Calculated properties

Q: What does r2SCAN+U and HSE06 give for orthorhombic KBaFeO3 (Cmce)?
A: The frequency of the strongest IR mode is 586 cm-1, the absolute infrared intensity of the most intense band is 723 km/mol, the sum of IR intensities is 3282 km/mol and the highest polar LO phonon frequency is 783 cm-1.

Task: estimate the r²SCAN result for monoclinic Ca4CeN4 (C2/m).
Answer: gravimetric heat capacity at constant volume (298 K) 0.543 J/g·K

Q: What does r2SCAN + SOC give for orthorhombic AuTe2Cl (Cmcm) (remark: The undoped crystal's own electrons and holes change the coefficient by 10 μV/K or more up to 10²⁰ per cm³ at 300 K, up to 10²⁰ at 600 K and up to 10²⁰ at 900 K, and the second set's often at heavier doping and lower temperature too. Those values, of which some even have their sign reversed, hang on the overlap, and on giving electrons and holes the same relaxation time. r2SCAN can close a real gap. HSE06 gives these bands no gap)?
A: The Seebeck coefficient along c at zero doping and T = 300 K is -44 μV/K, the Seebeck coefficient along c at zero doping and T = 600 K is -59 μV/K and the Seebeck coefficient along c at zero doping and T = 900 K is -64 μV/K.

Task: estimate the r²SCAN result for rhombohedral MgHfO3 (R3c).
Answer: high-frequency dielectric constant 3.84, ε_ionic 12.4, refractive index (RI) 1.96, refractive index anisotropy (Δn) 0.026, reflectance in the transparent region below the gap 0.105 and electronic polarizability volume 6.59 Å³ per formula unit

Q: What does r2SCAN+rVV10 give for tetragonal TlGaTe2 (I4/mcm)?
A: The rms displacement of Tl along c at 298 K is 0.179 Å, the rms vibrational amplitude of thallium in a direction perpendicular to c at 298 K is 0.214 Å, the rms displacement of Ga along c at 298 K is 0.102 Å, the rms vibrational amplitude of gallium in a direction perpendicular to c at 298 K is 0.140 Å, the rms displacement of Te along c at 298 K is 0.116 Å and the rms vibrational amplitude of tellurium in a direction perpendicular to c at 298 K is 0.129 Å.

Task: estimate the r²SCAN result for Ba2ZnMoO6 (Fm-3m).
Answer: centroid of the Ba-projected phonon DOS 108 cm-1, centroid of the Zn-projected phonon DOS 153 cm-1, centroid of the Mo-projected phonon DOS 270 cm-1 and centroid of the O-projected phonon DOS 388 cm-1

Q: What does r²SCAN give for orthorhombic ScGa2 (Imma)?
A: The rms vibrational amplitude of scandium along a single axis at T = 0 K is 0.046 Å and the rms vibrational amplitude of gallium along a single axis at T = 0 K is 0.044 Å.

Task: estimate the HSE06 + SOC result for CB electrons in monoclinic ZnInGaTe2Se2 (C2).
Answer: Seebeck coefficient (1e+18 cm⁻³ doping, 300 K) -349 μV/K, Seebeck coefficient (1e+19 cm⁻³ doping, 300 K) -166 μV/K and Seebeck coefficient (1e+20 cm⁻³ doping, 300 K) -49 μV/K

Task: estimate the r²SCAN result for Dy3GaO6 (Cmc21) (remark: signs depend on the cell's orientation).
Answer: electro-optic coefficient r33 1.92 pm/V, electro-optic coefficient r23 -1.02 pm/V, electro-optic coefficient r51 -0.95 pm/V, electro-optic coefficient r13 -0.76 pm/V and electro-optic coefficient r42 -0.66 pm/V

Q: What does HSE06 + SOC give for cubic ordered Ga0.25Al0.75As (P-43m)?
A: The n_i at 900 K is 5.4e+14 cm^-3.

Q: What does r²SCAN give for monoclinic K4Na2TeO6 (P21/c) (for T = 300 K)?
A: The frequency below which phonons contribute 50% of κ_L in 100 nm grains is 64 cm-1 and the frequency below which phonons contribute 90% of κ_L in 100 nm grains is 461 cm-1.

Q: What does r²SCAN give for monoclinic YAu2(SO4)4 (C2/m) (for T = 600 K)?
A: The lattice thermal conductivity κ_L of an individual 100 nm crystallite along the a axis is 0.94 W m-1 K-1, the intragrain lattice thermal conductivity along b for a grain size of 100 nm is 1.7 W m-1 K-1 and the grain-interior phonon thermal conductivity parallel to c at 100 nm grain size is 0.89 W m-1 K-1.

Task: estimate the r²SCAN result for tetragonal La2NHTe (I-4m2) (for T = 600 K).
Answer: median heat-carrier MFP 12 nm, median group velocity v_g of the heat carriers 2.1 km s⁻¹ and median lifetime of heat-carrying phonons 5.4 ps

Task: estimate the r²SCAN result for tetragonal ordered CuGa0.5Al0.5Se2 (I-4).
Answer: rms displacement of Se along c at 298 K 0.095 Å and rms vibrational amplitude of selenium in a direction perpendicular to c at 298 K 0.094 Å

Task: estimate the r2SCAN + SOC result for hole transport in monoclinic BiPO4 (P21/m).
Answer: maximum power factor divided by relaxation time at 300 K 14 ×10¹⁰ W/(m K² s), maximum power factor divided by relaxation time at 600 K 41 ×10¹⁰ W/(m K² s) and maximum power factor divided by relaxation time at 900 K 61 ×10¹⁰ W/(m K² s)

Task: estimate the r²SCAN result for LaAuOS (Cmme) (at 600 K).
Answer: lattice heat conductivity 1.9 W m-1 K-1, isotopically pure lattice thermal conductivity 1.9 W m-1 K-1, κ_L at 100 nm grain size 1.6 W m-1 K-1, lattice thermal diffusivity 0.90 mm²/s, constant-volume volumetric heat capacity ρc_v 2.06 MJ/(m³ K) and heat-capacity-weighted relative anharmonic linewidth (% of phonon frequency) 6.5

Q: What does r²SCAN give for AgIn(SeO4)2 (C2/m)?
A: The highest polar LO phonon frequency is 960 cm-1.

Task: estimate the HSE06 + SOC result for CB electrons in rhombohedral CdIn4As4S (R3m).
Answer: maximum power factor divided by relaxation time at 300 K 0.79 ×10¹⁰ W/(m K² s), maximum power factor divided by relaxation time at 600 K 2.2 ×10¹⁰ W/(m K² s) and maximum power factor divided by relaxation time at 900 K 4.0 ×10¹⁰ W/(m K² s)

Task: estimate the r²SCAN result for monoclinic LiDyP4O12 (C2/c).
Answer: rms displacement u_rms of Li along [100] at T = 298 K 0.120 Å, r.m.s. amplitude of vibration of lithium parallel to the b axis at 298 K 0.102 Å, rms displacement of Li along c at 298 K 0.116 Å, rms displacement u_rms of Dy along [100] at T = 298 K 0.074 Å, r.m.s. amplitude of vibration of dysprosium parallel to the b axis at 298 K 0.073 Å and rms displacement of Dy along c at 298 K 0.073 Å

Task: estimate the r²SCAN result for tetragonal Y2MnO2Se2 (P-4m2) (remark: without LO-TO splitting).
Answer: highest-frequency Γ mode without LO–TO splitting 537 cm-1

Q: What does HSE06 + SOC give for CB electrons in rhombohedral ZnAl4As4Se (R3m)?
A: The Seebeck coefficient (1e+18 cm⁻³ doping, 300 K) is -469 μV/K, the Seebeck coefficient (1e+19 cm⁻³ doping, 300 K) is -275 μV/K, the Seebeck coefficient (1e+20 cm⁻³ doping, 300 K) is -108 μV/K and the Seebeck coefficient (1e+21 cm⁻³ doping, 300 K) is -22 μV/K.

Q: What does r2SCAN+U give for orthorhombic Mn2FeO5 (Cmcm) (remark: has imaginary modes)?
A: The wavenumber of the most imaginary phonon mode is -223 cm-1.

Task: estimate the r²SCAN result for TaV2 Laves phase (Fd-3m).
Answer: rms vibrational amplitude of tantalum along a single axis at T = 298 K 0.064 Å and rms vibrational amplitude of vanadium along a single axis at T = 298 K 0.071 Å

Q: What does r2SCAN + SOC give for hole transport in tetragonal ordered CdSe0.5S0.5 (P-4m2)?
A: The Seebeck coefficient (1e+18 cm⁻³ doping, 300 K) is 513 μV/K, the Seebeck coefficient (1e+19 cm⁻³ doping, 300 K) is 321 μV/K, the Seebeck coefficient (1e+20 cm⁻³ doping, 300 K) is 156 μV/K and the Seebeck coefficient (1e+21 cm⁻³ doping, 300 K) is 62 μV/K.

Q: What does r2SCAN + SOC give for CB electrons in tetragonal Sn3O4 (P42/mbc)?
A: The Seebeck coefficient (1e+18 cm⁻³ doping, 900 K) is -514 μV/K, the Seebeck coefficient (1e+19 cm⁻³ doping, 900 K) is -319 μV/K, the Seebeck coefficient (1e+20 cm⁻³ doping, 900 K) is -155 μV/K and the Seebeck coefficient (1e+21 cm⁻³ doping, 900 K) is -89 μV/K.

Q: What does r²SCAN give for tetragonal AgCu2TaS4 (P-42m)?
A: The centroid of the Ag-projected phonon DOS is 78 cm-1, the centroid of the Cu-projected phonon DOS is 131 cm-1, the centroid of the Ta-projected phonon DOS is 160 cm-1 and the centroid of the S-projected phonon DOS is 272 cm-1.

Task: estimate the HSE06 + SOC result for CB electrons in tetragonal Ba2ZnN2 (I4/mmm).
Answer: Seebeck coefficient (1e+18 cm⁻³ doping, 300 K) -518 μV/K, Seebeck coefficient (1e+19 cm⁻³ doping, 300 K) -321 μV/K, Seebeck coefficient (1e+20 cm⁻³ doping, 300 K) -140 μV/K and Seebeck coefficient (1e+21 cm⁻³ doping, 300 K) -36 μV/K

Q: What does PBEsol + SOC give for tetragonal RhHf2N2 (I4/mmm)?
A: The a-axis resistivity at 300 K is 11 μΩ-cm and the ρ_c(300 K) is 68 μΩ-cm.

Q: What does r²SCAN give for triclinic Na3LiWO5 (P-1)?
A: The E_above_hull is 0.0 meV/atom, the cohesive energy is 4.93 eV atom⁻¹, the density ρ is 4.98 g/cc and the E_form (SOC) is -2.226 eV atom⁻¹.

Q: What does HSE06 + SOC give for orthorhombic AuAlTe2 (Ibam)?
A: The Seebeck coefficient along a at zero doping and T = 900 K is -603 μV/K, the b-axis Seebeck coefficient α_b (undoped, T = 900 K) is -12 μV/K and the Seebeck coefficient along c at zero doping and T = 900 K is 0 μV/K.

Task: estimate the r2SCAN + SOC result for CB electrons in layered perovskite K2La2Ti3O10.
Answer: max. power factor/τ (Seebeck magnitude ≥ 100 μV/K, T = 600 K) 7.6 ×10¹⁰ W/(m K² s) and max. power factor/τ (Seebeck magnitude ≥ 100 μV/K, T = 900 K) 12 ×10¹⁰ W/(m K² s)

Q: What does r2SCAN+U and HSE06 give for orthorhombic Zn2Ni11O13 (Immm)?
A: The ε(0) is 12.9.